At the r²SCAN+rVV10 on r²SCAN geometries level, cleavage along a (001) plane doped with Sb at Si sites in MoSi2 (I4/mmm) (C11b structure with 2.44 Sb atoms per nm² (equivalently 1 per 4 2D primitive cells), neutral cell, separation between planes 1.33 Å apart, both cleavage faces terminated by Si) (remark: not checked against measurements) shows a W_sep(with Sb) − W_sep(pure) per Sb atom for rigid cleavage of -2.07 eV, a peak cohesive stress in unrelaxed cleavage, approximated by the stress at r2SCAN's peak-stress opening of 32.4 GPa and a relative change in cohesive strength vs. the pure crystal (estimated at the r2SCAN peak-stress separation) of -10.9 %.
According to LDA on r²SCAN+rVV10 geometries, a Pca2_1 ZrO2 (100) slab in vacuum (6 cation layers) (c-polar, 1×2 surface cell (51 Å²), clean faces, 1 Ta_Zr + 1 N_O, both at the outermost cation layer) (remark: the same calculation in r2SCAN+rVV10 missed its lab check; the doped film is only metastable with the dopants in the middle) has a segregation energy from the film center, negative if favorable of -0.641 eV per Ta.